DFT results

VW in Pm-3m, neutral interstitial B, 32-atom cell by r2SCAN meta-GGA => electronic DOS in a window of about ±0.4 eV centered on the Fermi energy 0.785 states/eV per atom
CoIrRu2 in P-6m2, Ni incorporated on the Ir sublattice, 25% Ni by TM => electronic DOS in a window of about ±0.4 eV centered on the Fermi energy 1.071 states/eV per atom, electron spin polarization in an energy window around E_F -0.76 %, highest spin moment of any atom 1.079 μB
Hf3S7TeZr in P3m1, Ta incorporated on the Zr sublattice, 1 in 4 by r2SCAN-L => electronic DOS in a window of about ±0.4 eV centered on the Fermi energy 0.229 states/eV per atom
Al2RhZr6 in P-62m, neutral interstitial H, 27-atom cell by r2SCAN meta-GGA => electronic DOS in a window of about ±0.4 eV centered on the Fermi energy 0.896 states/eV per atom